DFT results

According to r2SCAN, monoclinic HfZr<sub>2</sub>TiO<sub>8</sub> [P2] (P2 ordered phase, 25% dissimilar pairs) has a total energy with respect to the C222 configuration with 100% unlike-atom pairs of 0.381 meV per atom.